We ran r2SCAN on BaGe₄O₉ [No. 150] and found that its formation enthalpy is -2.10 eV atom⁻¹.
When Ag₂CuO₄Ti [No. 10] is calculated with r2SCAN+U, the ρ is 6.47 g cm⁻³ and the ΔE vs. competing phases is -1 meV per atom.
When W4Ni2C [Fd-3m] is calculated with r2SCAN, the cell volume per atom is 12.7 Å3/atom.
We ran r2SCAN on ScNbGe [P4/nmm] (remark: the magnetic order is undecided) and found that its net magnetic moment μ is 0.21 μ_B/atom.